HSE06+D3(BJ) run on NbO₂I [Pnma], atomically thin sheet, thickness of 2 layers finished: calculated lowest direct bandgap = 1.932 eV
HISS run on CsNaPtAs₂ [Cmcm] finished: calculated lowest direct bandgap = 1.854 eV
DFT-LDA run on LaCN2F [Cmcm] finished: calculated lowest direct bandgap = 2.633 eV
HSEsol+SOC run on CsAsF₄ (100) surface [C2], 7.6 Å slab finished: calculated lowest direct bandgap = 6.390 eV
GW (G₀W₀@HSE06) run on SbSeCl [P6₃mc] finished: calculated lowest direct bandgap = 1.892 eV
r²SCAN+D3(BJ) run on Bi₂Sb₄SeTe₈ [Cm], atomically thin sheet, 1L finished: calculated lowest direct bandgap = 1.155 eV
HSE run on Na₄InBr₅, (100)-oriented film, film thickness ~14 Å, {310}-oriented with respect to the parent cubic axes, K in place of the outermost Na finished: calculated lowest direct bandgap = 2.931 eV
HSEsol run on InGa₄N₂As₃ (112̄0) surface [R3m], 7.4 Å slab finished: calculated lowest direct bandgap = 1.614 eV